DFT results

| Crystal | Symmetry | System | Method | Result |
|---|---|---|---|---|
| La$_2$ZnO$_2$Cl$_4$ | P-4m2 | - | r²SCAN+rVV10 | formation energy -2.82 eV/atom |
| Na$_2$BeGeO$_4$ | I-4 | - | r²SCANh | calculated least direct gap 5.69 eV; density 3.61 g/cm³; energy above competing phases 11 meV/atom |
| GdNbC$_2$ | P6$_3$/mmc | - | DFT-r2SCAN | formation energy -0.45 eV/atom |
| LaCmO$_3$ | P3m1 | - | DFT-r2SCAN | volume 15.7 Å³/atom |
| BaCaLaRuO$_6$ | P2$_1$ | - | DFT-r2SCAN | calculated least direct gap 1.70 eV |
| ScNiIr2B | P4/mbm | - | DFT-r2SCAN | density 13.14 g/cm³; cohesive energy 6.55 eV/atom; states at Fermi level 0.39 per eV per atom |
| CsPH$_2$ | Amm2 | - | DFT-r2SCAN | formation energy -0.38 eV/atom |
| MnSbO4 | I41/a | - | r²SCAN+rVV10 | volume 11.1 Å³/atom |
| Be$_4$BP | I4$_1$/amd | - | r²SCAN+rVV10 | net magnetic moment 0.00 μB/atom |
| ZnNiF$_6$ | R-3 | element: Li | r²SCAN+U | mean voltage of filling it with Li 5.78 V; capacity on filling it with Li 213 mAh/g |
| CuFe2Ge2N5 | C2 | - | DFT-r2SCAN | density 5.80 g/cm³; energy above competing phases 56 meV/atom; cohesive energy 4.57 eV/atom |
| Cs2NbBr6 | I4/mmm | - | r²SCAN+rVV10 | net magnetic moment 0.00 μB/atom |